Calculated properties

We ran r2SCAN with HSE06 band edges on V(Be) in BeO (beryllium monoxide) [P4_2/mnm] (in the growth that favours it most) and found that its formation energy with Fermi level at valence band top (charge +3) is 2.69 eV, its formation energy with Fermi level at valence band top (charge +2) is 2.86 eV, its formation energy with Fermi level at valence band top (charge -1) is 5.88 eV and its formation energy with Fermi level at valence band top (charge -2) is 9.30 eV.
We ran r2SCAN with HSE06 band edges on Cu(i) in Na2CuH3 [Cmce] (in equilibrium with the phases into which the crystal would decompose) and found that its formation energy with Fermi level at valence band top (charge +1) is 0.09 eV, its formation energy with Fermi level at valence band top (charge 0) is 3.43 eV and its formation energy with Fermi level at valence band top (charge -1) is 5.41 eV.